When Ge2Nb9S6 (P-62m) is calculated with r2SCAN, the density is 6.18 g/cm3, the cohesive energy per atom is 5.83 eV atom⁻¹ and the DOS at EF is 0.519 per eV per atom.
When Zr5RuSb3 (P63/mcm) is calculated with r2SCAN, the total magnetic moment per atom is 0.00 μB/atom.